| Compound | Case | Method | Remark | Optical effective mass of the valence-band holes [m_0] | Unscreened plasma frequency [eV] |
|---|---|---|---|---|---|
| SiGe (F-43m) with Ga replacing 3.7% of the Ge atoms (8.7×10²⁰ cm⁻³) | ordered alloy phase, periodic dopants in the neutral charge state, undoped r2SCAN lattice vectors, spin-orbit effects omitted | r²SCAN | the same calculation in HSE06 missed its lab check | 0.325 | 1.92 |